Computed values

DFT-PBEsol gives Sn2MgO5 in No. 63 (ε_[010] = +2%, uniaxial) (remark: doubtful) a reciprocal of the direction-averaged inverse hole effective mass of 1.386 m0. DFT (LDA) predicts that a two-dimensional (2D) nanosheet of Ga2SeTe2 (constrained to the Sb2SeTe2 lattice) (remark: doubtful) has a density of states N(E) averaged over approximately EF ± 0.2 eV of 0.689 states/eV per atom.